DFT results

compound  space group  case  functional  work function φ [eV]
La5AgIn4  P4/mmm  (110) surface, 5.2 Å film  r²SCAN+SOC  2.74